Computed values

[DFT (r2SCAN)] Co1 Ga3 Zr2(10-10) slab (space group P6₃/mmc), t_film = 4.5 Å: surface energy σ = 1.55 J m-2
[DFT (r2SCAN)] stannite copper cadmium germanium sulfide(100) slab, t_film = 10.9 Å: surface energy σ = 0.86 J m-2
[DFT (PBEsol)] manganese monoboride (MnB) (space group Cmcm), (001) surface, t_film = 17.6 Å: surface energy σ = 3.52 J m-2
[r2SCAN+D3(BJ)-ATM] Al1 Au2 Ca1(11-20) slab (space group R-3m), t_film = 6.7 Å: surface energy σ = 1.09 J m-2
[AM05] Au1 Ba2 Cu1(010) slab (space group Amm2), t_film = 11.3 Å (remark: doubtful: it includes the strain energy of another functional's geometry): surface energy σ = 0.81 J m-2
[SevenNet-l3i5 (machine-learned potential)] As2 Ba1 Ni1 Zn1(100) slab (space group I-4m2), t_film = 4.1 Å: surface energy σ = 0.43 J m-2
[DFT (PBEsol)] Zr3Fe (space group P4/mmm), (110) surface, 4.5 Å film: surface energy σ = 1.61 J m-2
[hybrid DFT (HSE06)] Bi1 La2 Rh2(100) slab (space group P4/mbm), t_film = 11.5 Å (remark: doubtful: it includes the strain energy of another functional's geometry): surface energy σ = 0.98 J m-2
[MACE-MPA-0 (machine-learned potential)] Nb6 Pd1 Ta5(001) slab (space group Immm), t_film = 6.9 Å: surface energy σ = 2.37 J m-2
[PET-OMat-S (machine-learned potential)] Cu2 Ge1 Se1 Te2(010) slab (space group Imm2), t_film = 12.3 Å: surface energy σ = 0.26 J m-2
[MACE-MPA-0 (machine-learned potential)] Ca2 Ni1(001) slab (space group Cmcm), t_film = 4.0 Å: surface energy σ = 0.56 J m-2
[r2SCAN+SOC] Au2 Cu1 Sc3 Zn3(10-10) slab (space group P-62m), t_film = 12.2 Å (remark: doubtful: it includes the strain energy of another functional's geometry): surface energy σ = 1.63 J m-2
[DFT (PBEsol)] Ir2 La2 P3 Pt2(100) slab (space group I-4m2), t_film = 4.1 Å: surface energy σ = 1.61 J m-2
[r2SCAN+rVV10] Cl1 Na1 O2(010) slab (space group C2/c), t_film = 12.9 Å: surface energy σ = 0.36 J m-2
[DFT (PBEsol)] V3 W1(110) slab (space group Fm-3m), t_film = 4.3 Å: surface energy σ = 2.99 J m-2
[DFT (PBEsol)] Cu1 Mg1 P1(10-10) slab (space group P-62m), t_film = 10.9 Å: surface energy σ = 1.17 J m-2
[SOGGA] Pd1 Rh4 Ti5(101) slab (space group P4/mmm), t_film = 11.5 Å (remark: doubtful: it includes the strain energy of another functional's geometry): surface energy σ = 2.48 J m-2
[SevenNet-0 (machine-learned potential)] Al3 Fe1 Mn2(110) slab (space group P4/mmm), t_film = 4.0 Å: surface energy σ = 1.69 J m-2
[rMS-RPBEl] Ge2 Ir2 La1 Mg1(10-10) slab (space group P-3m1), t_film = 15.0 Å (remark: doubtful: it includes the strain energy of another functional's geometry): surface energy σ = 1.53 J m-2
[hybrid DFT (HSE06)] Sc5Co4Ga (space group P4/mmm), (101) surface, 9.2 Å film (remark: doubtful: it includes the strain energy of another functional's geometry): surface energy σ = 1.95 J m-2
[DFT (r2SCAN)] TaCo2In (space group Fm-3m), (110) surface, 4.3 Å film: surface energy σ = 2.04 J m-2
[WC] Au1 Ba1 Mg1(101) slab (space group P4/nmm), t_film = 15.9 Å (remark: doubtful: it includes the strain energy of another functional's geometry): surface energy σ = 0.66 J m-2
[PET-OMAD-S (machine-learned potential)] Ca1 Mg1 Sb2(100) slab (space group Pmmn), t_film = 4.4 Å: surface energy σ = 0.56 J m-2
[DFT (PBEsol)] SrNi2Ge (space group R-3m), (10-10) surface, 9.4 Å film: surface energy σ = 1.54 J m-2